Simulation summary

Task: estimate the optB88-vdW//r²SCAN+rVV10 result for bis(ethylcyclopentadienyl)ruthenium adsorbed on a full inhibitor layer of pivalic acid (bound by tBuCOOH + OH* → C5H9O2* + H2O; 2.8 per nm²) on non-crystalline SiO2 with 4.1 surface OH groups per square nanometer (supercell area of 1.45 nm²) (remark: not checked against measurements; one patch of a glass that a learned potential made; the slab has a lower form).
Answer: molecular ΔE_ads (negative for binding) -0.95 eV

Task: estimate the BEEF-vdW on rescaled rev-vdW-DF2 geometries result for substitutional Ru at a site 2.2 Å below the W(110) surface (remark: the same calculation in rev-vdW-DF2 missed its lab check on pure metals).
Answer: substitution energy of Ru for W relative to bulk Ru and bulk W 0.77 eV and seg. energy (ref. like site at depth 4.4 Å, negative favors this site) 0.01 eV

Q: What does hybrid DFT (HSE06) give for wurtzite GaN with germanium substituted on 18.8% of cation sites and a compensating cation-vacancy concentration of 6.25% of cation sites (zero external stress, random alloy modelled by one Ga36Ge9N48 SQS) (remark: not checked against measurements)?
A: The clamped static relative permittivity perpendicular to the c axis is 9.41 and the clamped static relative permittivity along the c axis is 10.54.

Q: What does PBEsol on r²SCAN geometries give for Ti-site Ru (RuTi) in hexagonal Ti5Si3 (titanium silicide) [#193] (lowest of the nonequivalent sites, elemental-reference or zero-vacancy-energy bounds for the rich limits, equilibrium with other compounds disregarded) (remark: not checked against measurements)?
A: The solution energy of Ru under Ti-rich conditions, relative to bulk Ru is -0.03 eV and the solution energy of Ru under Si-rich conditions, relative to bulk Ru is -1.37 eV.